DFT results

beta-trisilicon tetranitride, Ti replacing Si complexed with P replacing Si, charge -2, spin 1/2, about C1 symmetry, nucleus: Si with 4 N at 1.68 to 1.75 Å, 3.1 Å from the atom with the most spin, the higher in isotropic coupling's size of 2 such; HSE06 (remark: the isotropic part lacks core polarization); isotropic hyperfine interaction with the ²⁹Si nucleus: -26.8 MHz; silicon-29 dipolar hyperfine coupling constant (A∥ − A_iso)/2: -1.46 MHz